Calculated properties

Formula & Space group & Case & Method & Remark & Result \\
\hline
zirconium orthosilicate & I4$_{1}$/amd & La-Y pair (La$_{\mathrm{Zr}}$–Y$_{\mathrm{Zr}}$), ground-state structure at each charge state q & DD-r2SCAN & the supercell may bias an open shell's anisotropy; not checked against measurements & slope of defect formation energy vs. (001) biaxial tensile strain, charge state +1, Fermi level at VBM -473 meV/%; dE_f/dε for uniaxial stress ∥ [100] (ε > 0 in tension, q = +1, E$_{F}$ = E$_{VBM}$, min. over orientations) -233 meV/%; formation energy change per unit tensile strain under [100] uniaxial stress, highest value over orientations, q = +1, E$_{F}$ at the valence band maximum -217 meV/% \\
MgO & Fm-3m & N on O's site next to Ti on Mg's site, in its lowest form at each charge & DD-r2SCAN & the supercell may bias an open shell's anisotropy; not checked against measurements & (dE_f/dε_∥)_min over orientations, (001) biaxial strain, tension positive, q = -1, E$_{F}$ = E$_{VBM}$ -149 meV/%; max. slope of formation energy vs. (001) biaxial tensile strain across orientational variants of the defect, q = -1, E$_{F}$ = VBM -114 meV/%; dE_f/dε for uniaxial stress ∥ [110] (ε > 0 in tension, q = -1, E$_{F}$ = E$_{VBM}$, min. over orientations) -70 meV/%; formation energy change per unit tensile strain under [110] uniaxial stress, highest value over orientations, q = -1, E$_{F}$ at the valence band maximum -54 meV/% \\
HfO2 & Pca21 & Ta on Hf's site next to Y on Hf's site, in its lowest form at each charge & hybrid DFT (HSE06) & the supercell may bias an open shell's anisotropy; not checked against measurements & slope of defect formation energy vs. (001) biaxial tensile strain, charge state -1, Fermi level at VBM -93 meV/%; dE^f/dε under [100] uniaxial tension, charge state -1, E$_{F}$ = E$_{V}$ 5 meV/% \\
argutite (germanium oxide) & - & substitutional Cr impurity at the Ge site (Cr$_{\mathrm{Ge}}$), ground-state structure at each charge state q & DD-r2SCAN & the supercell may bias an open shell's anisotropy; not checked against measurements & slope of defect formation energy vs. (001) biaxial tensile strain, charge state -1, Fermi level at VBM -62 meV/%; dE^f/dε under [100] uniaxial tension, charge state -1, E$_{F}$ = E$_{V}$ -16 meV/% \\
CaF2 & Fm-3m & Y on Ca's site next to a vacancy of F, in its lowest form at each charge & DD-r2SCAN & the supercell may bias an open shell's anisotropy; not checked against measurements & slope of defect formation energy vs. (001) biaxial tensile strain, charge state +1, Fermi level at VBM -5 meV/%; dE^f/dε under [110] uniaxial tension, charge state +1, E$_{F}$ = E$_{V}$ -1 meV/% \\
hafnon (hafnium orthosilicate) & - & Al-Si pair (Al$_{\mathrm{Si}}$–Si$_{\mathrm{Hf}}$), ground-state structure at each charge state q & DD-r2SCAN & the supercell may bias an open shell's anisotropy; not checked against measurements & slope of defect formation energy vs. (001) biaxial tensile strain, charge state -2, Fermi level at VBM -66 meV/%; dE_f/dε for uniaxial stress ∥ [100] (ε > 0 in tension, q = -2, E$_{F}$ = E$_{VBM}$, min. over orientations) -66 meV/%; formation energy change per unit tensile strain under [100] uniaxial stress, highest value over orientations, q = -2, E$_{F}$ at the valence band maximum 4 meV/% \\
rutile SnO2 & P42/mnm & Al on Sn's site next to Nb on Sn's site, in its lowest form at each charge & DD-r2SCAN & the supercell may bias an open shell's anisotropy; not checked against measurements & slope of defect formation energy vs. (001) biaxial tensile strain, charge state +1, Fermi level at VBM 92 meV/%; dE^f/dε under [100] uniaxial tension, charge state +1, E$_{F}$ = E$_{V}$ 18 meV/% \\
corundum (aluminium oxide) & - & Zn-Cu pair (Zn$_{\mathrm{Al}}$–Cu$_{\mathrm{i}}$), ground-state structure at each charge state q & DFT (r2SCAN) & the supercell may bias an open shell's anisotropy; not checked against measurements & slope of defect formation energy vs. (001) biaxial tensile strain, charge state +1, Fermi level at VBM -151 meV/%; dE_f/dε for uniaxial stress ∥ [100] (ε > 0 in tension, q = +1, E$_{F}$ = E$_{VBM}$, min. over orientations) -74 meV/%; formation energy change per unit tensile strain under [100] uniaxial stress, highest value over orientations, q = +1, E$_{F}$ at the valence band maximum -25 meV/% \\
β-silicon nitride & P6$_{3}$/m & Hf-Si pair (Hf$_{\mathrm{Si}}$–Si$_{\mathrm{N}}$), ground-state structure at each charge state q & hybrid DFT (HSE06) & the supercell may bias an open shell's anisotropy; not checked against measurements & slope of defect formation energy vs. (001) biaxial tensile strain, charge state -2, Fermi level at VBM -383 meV/%; dE_f/dε for uniaxial stress ∥ [100] (ε > 0 in tension, q = -2, E$_{F}$ = E$_{VBM}$, min. over orientations) -196 meV/%; formation energy change per unit tensile strain under [100] uniaxial stress, highest value over orientations, q = -2, E$_{F}$ at the valence band maximum 29 meV/% \\